{"compound": "Nd4SmTbTa2N8", "space_group": "C2", "system": "(20-1) surface", "method": "r2SCAN", "remark": "on the Nd2TbTaN3 side of (20−1), N next to Nd, H to N", "r2SCAN final-state (FS) energy of NH₃ split into neighbouring adsorbates [eV]": -1.12}
{"compound": "Tl₂Mg₃Te₄", "space_group": "#164", "method": "r²SCAN+rVV10, with faces that a learned potential relaxed and DFT didn't", "nanoparticle formation energy ΔEf at a size of 5 nm, using slab models relaxed only with a machine-learned interatomic potential [eV per atom]": -0.670}